Within r2SCAN+rVV10, Ca-Sn co-doped h-BN-like GaN (25% Ca, 25% Sn of cation sites), constrained to be planar (zero external stress, random alloy modelled by one Ga24Ca12Sn12N48 SQS) is found to have an ECN of Ga of 3.7, an average bond length of Ga of 1.995 Å, an ECN of Ca of 4.7, an average bond length of Ca of 2.322 Å, an ECN of Sn of 4.4 and an average bond length of Sn of 2.120 Å.